| Formula | Symmetry | Functional | Result | experiment |
|---|---|---|---|---|
| CdCaS₂ | P3m1, No. 156 | r²SCAN | density 3.64 g/cm³; energy above competing phases 106 meV/atom; cohesive energy 3.79 eV/atom | - |
| YAuTe2 | Pnnm | r2SCAN+rVV10 | density 7.33 g/cm³; energy above competing phases 89 meV/atom; cohesive energy 4.27 eV/atom | - |
| Mo₂NbO₆ | P4₂/mnm, No. 136 | r²SCAN | density 6.10 g/cm³; energy above competing phases 58 meV/atom; cohesive energy 6.16 eV/atom; states at Fermi level 0.34 per eV per atom | - |
| demicheleite-(I) (BiSI) | Pnma, No. 62 | r2SCAN+rVV10 | density 6.59 g/cm³; energy above competing phases -21 meV/atom; cohesive energy 2.86 eV/atom | density = 6.6 g/cm³ (paraelectric phase I) |
| GaTi₃ | I4/mmm, No. 139 | r²SCAN | density 5.43 g/cm³ | - |
| scheelite-type HfGeO₄ | - | r²SCAN | density 8.45 g/cm³; cohesive energy 6.42 eV/atom | - |
| TiCuY₂O₆ | P2₁/c, No. 14 | r2SCAN+U | density 5.59 g/cm³; energy above competing phases 36 meV/atom | - |
| AlYF₆ | Fm-3m, No. 225 | r²SCAN | density 3.04 g/cm³; energy above competing phases 42 meV/atom; cohesive energy 5.74 eV/atom | - |
| Fe2OCl2 | Fddd | r2SCAN+U | density 3.88 g/cm³ | - |
| FeCoO₃ | R3c, No. 161 | GGA-PBE | density 5.79 g/cm³; energy above competing phases 52 meV/atom; cohesive energy 4.97 eV/atom | - |
| CdMnOF2 | I212121 | r2SCAN+U | density 5.54 g/cm³; energy above competing phases 51 meV/atom | - |
| MnWI6 | R-3 | r2SCAN+U+rVV10 | density 6.11 g/cm³; states at Fermi level 0.291 per eV per atom | - |
| FeNbScB₂ | Cmmm, No. 65 | r²SCAN | density 6.14 g/cm³; energy above competing phases 156 meV/atom; cohesive energy 6.01 eV/atom; states at Fermi level 0.37 per eV per atom | - |
| D019 Al₃Y | - | GGA-PBE | density 3.57 g/cm³; energy above competing phases -25 meV/atom; cohesive energy 4.06 eV/atom; states at Fermi level 0.38 per eV per atom | Al3Y (phase not stated): density = 3.613 g/cm³ (X-ray density) |
| Mg₂BaSb₂ | P-3m1, No. 164 | r²SCAN | density 4.38 g/cm³; energy above competing phases -125 meV/atom; cohesive energy 3.08 eV/atom | density = 4.47 g/cm³ (Al2CaSi2 type, X-ray density) |
| Fe2SiO4F | P-1 | r2SCAN+U | density 3.93 g/cm³; energy above competing phases 52 meV/atom | - |
| CdI2-type CoBr₂ | - | r2SCAN+U+rVV10 | density 4.90 g/cm³; energy above competing phases -375 meV/atom | density = 4.909 g/cm³ (hexagonal, 298 K) |
| rock-salt TlCl | Fm-3m | r2SCAN+rVV10 | density 6.18 g/cm³; energy above competing phases 38 meV/atom; cohesive energy 3.01 eV/atom | density = 6.37 g/cm³ (NaCl structure); TlCl (Pm-3m): cohesive energy = 2.6 eV per atom |
| AlLu₂Si₂ | Immm, No. 71 | GGA-PBE | density 7.52 g/cm³; energy above competing phases -17 meV/atom; cohesive energy 4.86 eV/atom; states at Fermi level 0.48 per eV per atom | - |
| OsSe2 | Pa-3 | r²SCAN | density 10.84 g/cm³; energy above competing phases -108 meV/atom; cohesive energy 4.66 eV/atom | cohesive energy = 4.42 eV per atom (heats of formation) |
| SnSb2Te4 | R-3m | r2SCAN+rVV10 | density 6.37 g/cm³; energy above competing phases 1 meV/atom; cohesive energy 2.90 eV/atom | density = 6.493 g/cm³ (trigonal, calculated from lattice parameters) |
| VAlLiO₃ | C2/m, No. 12 | r²SCAN | density 4.31 g/cm³; energy above competing phases 40 meV/atom; cohesive energy 5.76 eV/atom | - |
| geversite (PtSb₂) | - | r²SCAN | density 10.59 g/cm³; energy above competing phases -183 meV/atom; cohesive energy 4.12 eV/atom; states at Fermi level 0.05 per eV per atom | density = 10.91 g/cm³ (geversite, from X-ray cell) |
| RhAsP | P2₁/c, No. 14 | r²SCAN | density 7.09 g/cm³; energy above competing phases -16 meV/atom; cohesive energy 4.57 eV/atom | - |